DFT results

## MoRu3Al2 [P4/mmm, No. 123]
rSCAN results
volume: 13.7 Å³ per atom

## ordered Sn0.5Si0.5O2 [I-4, No. 82], -1.2% uniaxial strain along [100]
N12 results
volume: 18.5 Å³ per atom

## Sr2PdAg [P4/mmm]
HSE results
formation energy: -0.44 eV per atom

## YLuH4 [P4/nmm, No. 129], 2 + 2 superlattice
optB88-vdW results
calculated band gap: 0.00 eV

## YScN2 [C2/m, No. 12]
SevenNet-0 (machine-learned potential) results
formation energy: -1.80 eV per atom

## TaMo3 [P4/mmm]
PET-OMAD-S (machine-learned potential) results
remark: without LO-TO splitting
highest zone-center phonon: 246 cm⁻¹

## strontium disulfide [I4/mcm, No. 140], at 1.5 GPa
HSE results
calculated smallest direct gap: 2.951 eV

## Au3Sn6BiSb2 [C2/m, No. 12], +0.75% uniaxial strain along [001]
PET-OMat-S (machine-learned potential) results
lowest optical phonon at the zone centre (negative if imaginary): 45.75 cm⁻¹

## TaIr2Cu [I4/mmm, No. 139], +0.8% biaxial strain in the (001) plane
GGA-PBEsol results
volume: 14.3 Å³ per atom

## ordered In0.5Ga0.5As0.25Sb0.25P0.5 [Pm, No. 6], at 0.5 GPa
HSE results
longest distance from Ga to its first shell of neighbours: 2.597 Å
change in volume: -0.751 %

## MgRh2Al [P4/mmm]
HISS results
lowest optical phonon at the zone centre (negative if imaginary): 144.9 cm⁻¹

## CaZrHf2O7 [C2], -1% biaxial strain in the (001) plane
GGA-PBEsol results
calculated smallest direct gap: 4.660 eV